Calculated properties

HSE06 hybrid DFT run on AlSb [F-43m], interstitial Co finished: nearest-neighbour Co–Al distance, charge state +1 = 2.62 angstrom, nearest-neighbour Co–Al distance, charge state 0 = 2.61 angstrom